clean Mo(110), MoO2Cl2 adsorbed on a full inhibitor layer of pyrrole (bound by pyrrole → C4H4N* + ½ H2; 4.6 per nm²), less one molecule per cell,, 1.54 nm² cell
functional: r2SCAN+rVV10
remark: the inhibitors move aside, over an unknown barrier
closest Mo···Mo contact between the adsorbed molecule and the surface: 2.60 Å